Calculated properties

At the r²SCAN level, a random alloy of C0.933Sn0.067 in Fd-3m (remark: Its mixing energy is beyond any such alloy's, so the calculation probably failed) shows a formation enthalpy of 0.84 eV/atom. According to r²SCAN, V2MoO8 in C2/m has a formation enthalpy of -2.25 eV/atom. At the r²SCAN level, a configurationally random alloy of Zn0.5Mg0.5Al2O4 in Fd-3m shows a formation enthalpy of -3.08 eV/atom. According to r²SCAN, rhombohedral ordered Mg0.5Zn0.5O in R-3m has a formation enthalpy of -2.25 eV/atom. According to r²SCAN, a random alloy of CuAl0.75Fe0.25S2 in I-42d has a formation enthalpy of -0.86 eV/atom. At the r²SCAN level, a random alloy of Ba0.905Pb0.095TiO3 in P4mm (remark: The cell didn't keep the structure that is given, since the atoms of one kind of site moved 0.10 Å together, so its values are those of a distorted form) shows a formation enthalpy of -3.32 eV/atom. According to r²SCAN, a configurationally random alloy of Ga0.938Mo0.062N in P63mc has a formation enthalpy of -0.57 eV/atom. According to r2SCAN+rVV10, tetragonal ordered Mg0.2Hg0.4Cd0.4Se in I-4m2 has a formation enthalpy of -0.67 eV/atom. At the r²SCAN level, a random alloy of La3NiRh3Ge4 in Immm shows a formation enthalpy of -0.92 eV/atom. According to r2SCAN+rVV10, PdBrCl in P21/c has a formation enthalpy of -0.54 eV/atom. At the r²SCAN level, a random alloy of Ba0.65Ca0.35MoO4 in I41/a shows a formation enthalpy of -2.74 eV/atom. At the r²SCAN level, tetragonal Ba3Gd2O7 in I4/mmm shows a formation enthalpy of -2.91 eV/atom.